MnP-type PdSi (+0.8% isotropic strain within the (010) plane) was studied in PBEsol, where its DOS near E_F (about ±0.2 eV) equals 0.252 states/eV per atom, its elastic strain energy equals 0.984 meV/atom and its average in-plane normal stress (+ tensile, − compressive) equals 1.166 GPa.